Computed values

Calculations on RhLiZnGa (Pm, No. 6) (uniaxially strained by +1.5% along [001]) with r2SCAN (remark: doubtful: the cell may not be fully relaxed) yield a maximum first-shell Rh–neighbour separation r_max of 3.265 Å.
Calculations on Co4RhNiAl6 (Imm2, No. 44) (uniaxially strained by +1% along [001]) with PBEsol yield a maximum first-shell Rh–neighbour separation r_max of 2.884 Å and a mean ε_trans of -0.270 %.
With PBEsol, we obtain for LaSmRh4Si4 (Cmmm, No. 65) (+0.5% (010) biaxial strain) a maximum first-shell Rh–neighbour separation r_max of 2.398 Å and a (010) out-of-plane strain of -0.424 %.
Calculations on MgRh4Al3 (Cmmm, No. 65) (+1.5% (001) biaxial strain) with r2SCAN yield a maximum first-shell Rh–neighbour separation r_max of 3.155 Å and a (001) out-of-plane strain of -0.935 %.
With r2SCAN, we obtain for Co2RhNi2Al5 (Amm2) (+0.5% biaxial strain in the (010) plane) a maximum first-shell Rh–neighbour separation r_max of 2.907 Å and a (010) out-of-plane strain of -0.297 %.
With r2SCAN, we obtain for Rh3NiAl6 (Amm2, No. 38) (under 4 GPa pressure) a maximum first-shell Rh–neighbour separation r_max of 3.062 Å and a change in cell volume of -2.164 %.
With r2SCAN, we obtain for Mo2RhNi (Pmmn, No. 59) (+1.5% (001) biaxial strain) a maximum first-shell Rh–neighbour separation r_max of 2.793 Å and a (001) out-of-plane strain of -1.171 %.
With r2SCAN, we obtain for TaMoRh8 (Cmmm, No. 65) (+2% (001) biaxial strain) a maximum first-shell Rh–neighbour separation r_max of 2.804 Å and a (001) out-of-plane strain of -2.214 %.
With r2SCAN, we obtain for RhSn2 (Cmce, No. 64) (uniaxially strained by +1% along [100]) a maximum first-shell Rh–neighbour separation r_max of 2.931 Å and a mean ε_trans of -0.259 %.
With r2SCAN, we obtain for Rh7Sn3 (C2/m) (at 3 GPa) a maximum first-shell Rh–neighbour separation r_max of 2.911 Å and a change in cell volume of -1.390 %.
Calculations on HRhS2 (Pmn21) (-0.8% biaxial strain in the (010) plane) with HSE06+D3 yield a maximum first-shell Rh–neighbour separation r_max of 2.362 Å and a (010) out-of-plane strain of 0.976 %.
With HSE06, we obtain for BaSrRhH5 (Imm2, No. 44) (uniaxially strained by +1.2% along [100]) a maximum first-shell Rh–neighbour separation r_max of 1.806 Å and a mean ε_trans of -0.306 %.
Calculations on CaRhSe3 (Cmcm, No. 63) (-1% (001) biaxial strain) with r2SCAN yield a maximum first-shell Rh–neighbour separation r_max of 2.511 Å and a (001) out-of-plane strain of 0.745 %.
With r2SCAN, we obtain for ScRh4In3 (Pmmm, No. 47) (uniaxially strained by -3% along [010]) a maximum first-shell Rh–neighbour separation r_max of 3.429 Å and a mean ε_trans of 1.159 %.
With r2SCAN, we obtain for RhAlCu2 (Pmm2, No. 25) (-3% (001) biaxial strain) a maximum first-shell Rh–neighbour separation r_max of 2.788 Å and a (001) out-of-plane strain of 3.098 %.
With r2SCAN, we obtain for MgRh6Pt (C2/m, No. 12) (under 5 GPa pressure) a maximum first-shell Rh–neighbour separation r_max of 2.738 Å and a change in cell volume of -1.996 %.
Calculations on VRh (Cmmm) (-1% biaxial strain in the (001) plane) with r2SCAN yield a maximum first-shell Rh–neighbour separation r_max of 2.875 Å and a (001) out-of-plane strain of 0.795 %.
Calculations on Cr3Rh13 (Amm2, No. 38) (under 8 GPa pressure) with PBEsol (remark: doubtful) yield a maximum first-shell Rh–neighbour separation r_max of 2.716 Å and a change in cell volume of -2.669 %.
Calculations on Nb3Co2Rh (Cm, No. 8) (under 3 GPa pressure) with r2SCAN yield a maximum first-shell Rh–neighbour separation r_max of 2.896 Å and a change in cell volume of -1.323 %.
With r2SCAN, we obtain for Rh5Cu2 (Immm, No. 71) (uniaxially strained by +1.2% along [001]) a maximum first-shell Rh–neighbour separation r_max of 2.706 Å and a mean ε_trans of -0.385 %.